WP$_{2}$Se$_{7}$ in P1, triclinic / r2SCAN+rVV10 / formation energy -0.18 eV/atom
YTaN in Cmcm, orthorhombic / r²SCAN / formation energy -1.13 eV/atom
Ti$_{4}$Fe$_{3}$Rh$_{4}$Sn$_{4}$ in P$\bar{4}$3m, cubic / r²SCAN / formation energy -0.53 eV/atom
Ti4Mn4H in I4/mmm / r²SCAN / formation energy -0.16 eV/atom
AgGeSb$_{2}$ in P2$_{1}$/m, monoclinic / r2SCAN+rVV10 / formation energy 0.07 eV/atom
Re3Si in R-3c / r²SCAN / formation energy 0.10 eV/atom; vs lab value: Re3Si (phase not stated): formation enthalpy = -51.7 kJ/mol, or -0.134 eV/atom (298 K)
Sr2FeAuS4 in Pmm2 / r²SCAN / formation energy -1.36 eV/atom
GeSiSe$_{4}$ in I$\bar{4}$, tetragonal / r2SCAN+rVV10 / formation energy -0.40 eV/atom
Zn3TiO5 in P-3c1 / r²SCAN / formation energy -2.12 eV/atom
CsCuHfS$_{3}$ in P2$_{1}$/m, monoclinic / r²SCAN / formation energy -1.48 eV/atom
Zr7N in P21/m, no spin / r²SCAN / formation energy -0.51 eV/atom
double perovskite Ca$_{2}$CrOsO$_{6}$ / r2SCAN+U / formation energy -2.48 eV/atom
Mg2MnRuN4 in P4/mmm / r²SCAN / formation energy -0.37 eV/atom
indium vanadate (InVO$_{4}$) in P3$_{1}$21, trigonal / r²SCAN / formation energy -2.15 eV/atom
SrBiFe$_{3}$O$_{7}$ in P2$_{1}$, monoclinic / r2SCAN+U / formation energy -1.85 eV/atom
CaZr$_{5}$C$_{3}$ in Cm, monoclinic / r²SCAN / formation energy -0.52 eV/atom
SrCoSc$_{2}$S$_{6}$ in C2/m, monoclinic / r²SCAN / formation energy -1.58 eV/atom
Ga3P4 in P1 / r2SCAN+rVV10 / formation energy -0.41 eV/atom
CaPd$_{2}$O$_{2}$(SeO$_{4}$) in P$\bar{1}$, triclinic / r²SCAN / formation energy -1.26 eV/atom
Mg3Zn2O5 in Immm / r²SCAN / formation energy -2.40 eV/atom
Y$_{2}$Co$_{2}$Pd in I4/mmm, tetragonal / r²SCAN / formation energy -0.20 eV/atom
In$_{2}$Ge$_{3}$Sb$_{2}$ in P3, trigonal / r2SCAN+rVV10 / formation energy -0.01 eV/atom
Cu$_{3}$AlP$_{2}$ in Pmm2, orthorhombic / r2SCAN+rVV10 / formation energy -0.28 eV/atom
Zn$_{3}$Bi in R$\bar{3}$m, rhombohedral / r2SCAN+rVV10 / formation energy 0.15 eV/atom
V$_{3}$Tc$_{3}$MnRu in R$\bar{3}$m, rhombohedral / r2SCAN+rVV10 / formation energy -0.34 eV/atom
RbBaFe$_{3}$O$_{6}$ in C222$_{1}$, orthorhombic / r²SCAN / formation energy -1.91 eV/atom
Co$_{3}$ZrO$_{5}$ in P2$_{1}$/m, monoclinic / r2SCAN+U / formation energy -2.02 eV/atom
SmAgUO5 in Pca21 / r²SCAN / formation energy -2.90 eV/atom
ZnSnO in Pm, monoclinic / r2SCAN+rVV10 / formation energy -0.94 eV/atom
MgMn$_{2}$Rh$_{2}$P$_{4}$ in Cmcm, orthorhombic / r2SCAN+rVV10 / formation energy -0.62 eV/atom
RuPd3P5 in Cmc21 / r2SCAN+rVV10 / formation energy -0.39 eV/atom
BaB$_{5}$O$_{7}$N in P2$_{1}$, monoclinic / r²SCAN / formation energy -2.54 eV/atom